First-principles data

crystal, case, functional, remark, O K-edge absorption onset at a cross section of 0.25 Mb [eV], O K-edge absorption centroid position in the 528–548 eV window [eV], O K-edge NEXAFS peak energy (sole peak) [eV]
amorphous Ga-Zn-O with Ga:Zn = 2:1, "mean spectrum of 64 random O atoms, non-defective, convolved with a 1 eV broadening function, energies calibrated using the peak observed for ZnO", r²SCAN with a full core hole, such values missed their lab check; a learned potential made the glass, 532.66, 538.77, 534.8